Computed values

gas-phase dissociative ionization e⁻ + SiI(OMe) → Si(OMe)⁺ + I + 2 e⁻
functional: r2SCAN-D4//ωB97X-D3(BJ)
remark: not checked against measurements
thermodynamic threshold (T = 0 K): 9.54 eV

electron-attachment-induced fragmentation of vapor-phase BH2I into BHI⁻ and neutral H
functional: CCSD(T)//ωB97X-D3(BJ)
remark: not checked against measurements
thermodynamic threshold (T = 0 K): 3.18 eV

electron-attachment-induced fragmentation of vapor-phase HfCl3(NH3) into HfCl2(NH3)⁻ and neutral Cl
functional: B2GP-PLYP-D3(BJ)//ωB97X-D3(BJ)
remark: not checked against measurements; spin-contaminated
thermodynamic threshold (T = 0 K): 4.80 eV

LuF2 + F⁻ channel of DEA to gaseous LuF3
functional: PBE0-D3(BJ)//ωB97X-D3(BJ)
remark: not checked against measurements
thermodynamic threshold (T = 0 K): 3.04 eV

H⁻ + MoCl4⁺ ion-pair channel of gas-phase MoHCl4 under electron impact
functional: r2SCAN-D4//ωB97X-D3(BJ)
remark: not checked against measurements
thermodynamic threshold (T = 0 K): 9.30 eV

electron-attachment-induced fragmentation of vapor-phase SnFI3 into SnI3⁻ and neutral F
functional: B2GP-PLYP-D3(BJ)//ωB97X-D3(BJ)
remark: not checked against measurements
thermodynamic threshold (T = 0 K): 0.50 eV

NiPr2⁻ formation from SiCl2(NiPr2) by gas-phase DEA with loss of neutral SiCl2
functional: B2GP-PLYP-D3(BJ)//ωB97X-D3(BJ)
remark: not checked against measurements
thermodynamic threshold (T = 0 K): 1.53 eV

gas-phase dissociative electron attachment e⁻ + HfCl3(NMe2) → HfCl3 + NMe2⁻
functional: PBE0-D3(BJ)//ωB97X-D3(BJ)
remark: not checked against measurements
thermodynamic threshold (T = 0 K): 3.70 eV

gas-phase dissociative electron attachment e⁻ + MoO2Cl2(OMe2) → MoOCl2(OMe2) + O⁻
functional: B2GP-PLYP-D3(BJ)//ωB97X-D3(BJ)
remark: not checked against measurements
thermodynamic threshold (T = 0 K): 4.67 eV

the gas-phase dissociative electron attachment e⁻ + AlCl2(NH2) → AlCl2 + NH2⁻
functional: PBE0-D3(BJ)//ωB97X-D3(BJ)
remark: not checked against measurements
thermodynamic threshold (T = 0 K): 3.83 eV

dissociative ionization of gaseous MoOBr2 into MoBr2 + O⁺ + 2 e⁻ by electron impact
functional: CCSD(T)//ωB97X-D3(BJ)
remark: not checked against measurements; some of this molecule's thresholds have a large triples correction
thermodynamic threshold (T = 0 K): 20.28 eV

the gas-phase dissociative electron attachment e⁻ + PtBr2 → PtBr⁻ + Br
functional: CCSD(T)//ωB97X-D3(BJ)
remark: not checked against measurements
thermodynamic threshold (T = 0 K): 0.67 eV